Calculated properties

| formula | space group | system | theory | result |
|---|---|---|---|---|
| tin(II) monofluorophosphate | P2₁/c | Sn interstitial (Snᵢ) | r2SCAN+rVV10 with HSE06 band edges | charge-state transition level (4+/2+) referenced to the VBM 0.55 eV; charge-state transition level (4+/2+) under the CBM 3.91 eV; charge-state transition level (2+/0) referenced to the VBM 2.12 eV; charge-state transition level (2+/0) under the CBM 2.33 eV; charge-state transition level (0/−) referenced to the VBM 2.95 eV; charge-state transition level (0/−) under the CBM 1.51 eV |
| TmAgSe₂ | P2₁2₁2₁ | N on the Se site (N_Se), at (0.23, 0.98, 0.53) on Wyckoff site 4a, growth optimized to form this defect | r2SCAN with HSE06 band edges | formation energy with the Fermi level at midgap 1.94 eV |